Computed values

* AlH2P3O10·2H2O (P2/c): r²SCAN+rVV10 electron effective mass parallel to the layers 0.53 m_e, density of states effective mass for electrons 0.52 m_e, conduction-band effective DOS at room temperature 9.3e+18 per cm³, spacing of the two lowest CBs 1.11 eV, effective hole mass 4.2 m_e, intralayer hole effective mass 3.0 m_e
* LaSbS3 (P2_1/c): r²SCAN+rVV10 electron effective mass parallel to the layers 1.2 m_e, density of states effective mass for electrons 3.8 m_e, conduction-band effective DOS at room temperature 1.8e+20 per cm³, spacing of the two lowest CBs 0.00 eV, effective hole mass 0.72 m_e, intralayer hole effective mass 0.77 m_e
* GaSe (C2/m): r²SCAN+rVV10 electron effective mass parallel to the layers 0.29 m_e, density of states effective mass for electrons 0.31 m_e, conduction-band effective DOS at room temperature 4.3e+18 per cm³, spacing of the two lowest CBs 0.52 eV, effective hole mass 0.33 m_e, intralayer hole effective mass 0.27 m_e; vs lab value: GaSe (phase not stated): hole mass 0.5 m_e (density-of-states, approximate value, p-type, Hall constant)
* ScSe2 (P-1): r²SCAN+rVV10 electron effective mass parallel to the layers 0.74 m_e, density of states effective mass for electrons 0.93 m_e, conduction-band effective DOS at room temperature 2.3e+19 per cm³, spacing of the two lowest CBs 0.76 eV, effective hole mass 0.44 m_e, intralayer hole effective mass 0.72 m_e
* TlRuO4Cl (C2/m): r²SCAN+rVV10 electron effective mass parallel to the layers 4.8 m_e, density of states effective mass for electrons 4.1 m_e, conduction-band effective DOS at room temperature 2.1e+20 per cm³, spacing of the two lowest CBs 0.10 eV, effective hole mass 2.9 m_e, intralayer hole effective mass 3.1 m_e
* Sb3O6TeCl (Cm): r²SCAN+rVV10 electron effective mass parallel to the layers 0.78 m_e, density of states effective mass for electrons 3.1 m_e, conduction-band effective DOS at room temperature 1.4e+20 per cm³, spacing of the two lowest CBs 0.46 eV, effective hole mass 1.3 m_e, intralayer hole effective mass 1.4 m_e
* CaC2O4·3H2O (P-1): r²SCAN+rVV10 electron effective mass parallel to the layers 9.7 m_e, density of states effective mass for electrons 11 m_e, conduction-band effective DOS at room temperature 9.4e+20 per cm³, spacing of the two lowest CBs 0.19 eV, effective hole mass 25 m_e, intralayer hole effective mass 30 m_e
* SrGe5Br12 (C2/m): r²SCAN+rVV10 electron effective mass parallel to the layers 0.33 m_e, density of states effective mass for electrons 0.99 m_e, conduction-band effective DOS at room temperature 2.5e+19 per cm³, spacing of the two lowest CBs 0.86 eV, effective hole mass 2.9 m_e, intralayer hole effective mass 2.9 m_e
* Sr(ClO2)2 (Ccce): r²SCAN+rVV10 electron effective mass parallel to the layers 0.64 m_e, density of states effective mass for electrons 0.73 m_e, conduction-band effective DOS at room temperature 1.6e+19 per cm³, spacing of the two lowest CBs 0.99 eV, effective hole mass 3.0 m_e, intralayer hole effective mass 3.2 m_e
* Co2MnO6 (Cmce): r²SCAN+U+rVV10 electron effective mass parallel to the layers 1.8 m_e, density of states effective mass for electrons 4.0 m_e, conduction-band effective DOS at room temperature 2e+20 per cm³, energy difference from the first conduction band to the next with the same spin 0.00 eV, spin splitting between the conduction band edges 0.22 eV, effective hole mass 1.9 m_e
* MnCl3 (P-1): r²SCAN+U+rVV10 electron effective mass parallel to the layers 6.5 m_e, density of states effective mass for electrons 11 m_e, conduction-band effective DOS at room temperature 8.6e+20 per cm³, energy difference from the first conduction band to the next with the same spin 2.38 eV, effective hole mass 11 m_e, intralayer hole effective mass 11 m_e
* Mn3Sb5O9I3 (P-1): r²SCAN+U+rVV10 electron effective mass parallel to the layers 1.4 m_e, density of states effective mass for electrons 3.7 m_e, conduction-band effective DOS at room temperature 1.8e+20 per cm³, energy difference from the first conduction band to the next with the same spin 0.24 eV, effective hole mass 5.8 m_e, intralayer hole effective mass 5.8 m_e
* CuTiPS5 (P-1): r²SCAN+rVV10 electron effective mass parallel to the layers 1.4 m_e, density of states effective mass for electrons 2.4 m_e, conduction-band effective DOS at room temperature 9.6e+19 per cm³, spacing of the two lowest CBs 0.01 eV, effective hole mass 2.4 m_e, intralayer hole effective mass 1.6 m_e
* (NH4)2TiP4O13 (P-1): r²SCAN+rVV10 electron effective mass parallel to the layers 18 m_e, density of states effective mass for electrons 19 m_e, conduction-band effective DOS at room temperature 2.1e+21 per cm³, spacing of the two lowest CBs 0.00 eV, effective hole mass 28 m_e, intralayer hole effective mass 19 m_e
* SnS (P-1): r²SCAN+rVV10 electron effective mass parallel to the layers 0.75 m_e, density of states effective mass for electrons 0.37 m_e, conduction-band effective DOS at room temperature 5.7e+18 per cm³, spacing of the two lowest CBs 1.61 eV, effective hole mass 0.30 m_e, intralayer hole effective mass 0.23 m_e; vs lab value: SnS (orthorhombic, Pnma): hole mass 0.95 m_e (density-of-states)
* Cu2SnTe2 (C2/c): r²SCAN+rVV10 electron effective mass parallel to the layers 0.16 m_e, density of states effective mass for electrons 0.51 m_e, conduction-band effective DOS at room temperature 9.2e+18 per cm³, spacing of the two lowest CBs 0.18 eV, effective hole mass 0.12 m_e, intralayer hole effective mass 0.084 m_e
* HgGeI4 (C2/m): r²SCAN+rVV10 electron effective mass parallel to the layers 0.43 m_e, density of states effective mass for electrons 0.76 m_e, conduction-band effective DOS at room temperature 1.6e+19 per cm³, spacing of the two lowest CBs 1.96 eV, effective hole mass 0.91 m_e, intralayer hole effective mass 0.81 m_e
* Ag2PdBr8 (C2/m): r²SCAN+rVV10 electron effective mass parallel to the layers 1.3 m_e, density of states effective mass for electrons 3.1 m_e, conduction-band effective DOS at room temperature 1.4e+20 per cm³, spacing of the two lowest CBs 0.23 eV, effective hole mass 2.9 m_e, intralayer hole effective mass 3.3 m_e
* Ge2SiAs3 (C2/m): r²SCAN+rVV10 electron effective mass parallel to the layers 0.32 m_e, density of states effective mass for electrons 0.79 m_e, conduction-band effective DOS at room temperature 1.8e+19 per cm³, spacing of the two lowest CBs 0.56 eV, effective hole mass 0.42 m_e, intralayer hole effective mass 0.66 m_e
* SbP5O15 (P2_1/m): r²SCAN+rVV10 electron effective mass parallel to the layers 0.60 m_e, density of states effective mass for electrons 1.4 m_e, conduction-band effective DOS at room temperature 4.1e+19 per cm³, spacing of the two lowest CBs 0.37 eV, hole density-of-states effective mass 24 m_e, effective density of states for holes at room temperature 2.9e+21 per cm³
* In3SbSe6 (P2_1/m): r²SCAN+rVV10 electron effective mass parallel to the layers 0.51 m_e, density of states effective mass for electrons 1.3 m_e, conduction-band effective DOS at room temperature 3.8e+19 per cm³, spacing of the two lowest CBs 0.00 eV, effective hole mass 0.77 m_e, intralayer hole effective mass 0.75 m_e
* MgMn5FeO12 (P1): r²SCAN+U+rVV10 electron effective mass parallel to the layers 1.4 m_e, density of states effective mass for electrons 1.6 m_e, conduction-band effective DOS at room temperature 5.2e+19 per cm³, energy difference from the first conduction band to the next with the same spin 0.12 eV, spin splitting between the conduction band edges 0.98 eV, effective hole mass 45 m_e
* In2SnSe3 (P2_1/m): r²SCAN+rVV10 electron effective mass parallel to the layers 0.43 m_e, density of states effective mass for electrons 0.76 m_e, conduction-band effective DOS at room temperature 1.7e+19 per cm³, spacing of the two lowest CBs 0.00 eV, effective hole mass 0.51 m_e, intralayer hole effective mass 0.68 m_e
* BaMnSn2Br8 (P-1): r²SCAN+U+rVV10 electron effective mass parallel to the layers 1.1 m_e, density of states effective mass for electrons 1.5 m_e, conduction-band effective DOS at room temperature 4.4e+19 per cm³, energy difference from the first conduction band to the next with the same spin 0.13 eV, effective hole mass 2.9 m_e, intralayer hole effective mass 3.7 m_e
* Cu2PuBr8 (C2/m): r²SCAN+rVV10 electron effective mass parallel to the layers 5.5 m_e, density of states effective mass for electrons 6.5 m_e, conduction-band effective DOS at room temperature 4.1e+20 per cm³, energy difference from the first conduction band to the next with the same spin 0.04 eV, spin splitting between the conduction band edges 0.50 eV, effective hole mass 4.3 m_e
* Sc2O2BrCl (Pmm2): r²SCAN+rVV10 electron effective mass parallel to the layers 1.2 m_e, density of states effective mass for electrons 3.8 m_e, conduction-band effective DOS at room temperature 1.8e+20 per cm³, spacing of the two lowest CBs 0.15 eV, effective hole mass 1.7 m_e, intralayer hole effective mass 1.1 m_e
* C16H20CoMo6N6O22 (P-1): r²SCAN+rVV10 electron effective mass parallel to the layers 4.5 m_e, density of states effective mass for electrons 3.9 m_e, conduction-band effective DOS at room temperature 1.9e+20 per cm³, energy difference from the first conduction band to the next with the same spin 0.08 eV, spin splitting between the conduction band edges 0.11 eV, effective hole mass 17 m_e
* AgSbBr4 (C2/c): r²SCAN+rVV10 electron effective mass parallel to the layers 1.2 m_e, density of states effective mass for electrons 3.1 m_e, conduction-band effective DOS at room temperature 1.4e+20 per cm³, spacing of the two lowest CBs 0.19 eV, effective hole mass 0.59 m_e, intralayer hole effective mass 0.51 m_e
* MnCrCl6 (C2): r²SCAN+U+rVV10 electron effective mass parallel to the layers 16 m_e, density of states effective mass for electrons 9.5 m_e, conduction-band effective DOS at room temperature 7.3e+20 per cm³, energy difference from the first conduction band to the next with the same spin 1.73 eV, effective hole mass 3.6 m_e, intralayer hole effective mass 4.0 m_e
* BiI2Cl (C2/m): r²SCAN+rVV10 electron effective mass parallel to the layers 0.49 m_e, density of states effective mass for electrons 0.92 m_e, conduction-band effective DOS at room temperature 2.2e+19 per cm³, spacing of the two lowest CBs 0.21 eV, effective hole mass 0.88 m_e, intralayer hole effective mass 1.0 m_e
* MnH2I2 (C2/m): r²SCAN+U+rVV10 electron effective mass parallel to the layers 0.81 m_e, density of states effective mass for electrons 2.7 m_e, conduction-band effective DOS at room temperature 1.1e+20 per cm³, energy difference from the first conduction band to the next with the same spin 0.72 eV, spin splitting between the conduction band edges 0.32 eV, effective hole mass 1.9 m_e
* TiOCl (Pmmn): r²SCAN+U+rVV10 electron effective mass parallel to the layers 1.6 m_e, density of states effective mass for electrons 7.1 m_e, conduction-band effective DOS at room temperature 4.7e+20 per cm³, energy difference from the first conduction band to the next with the same spin 0.29 eV, effective hole mass 4.4 m_e, intralayer hole effective mass 3.1 m_e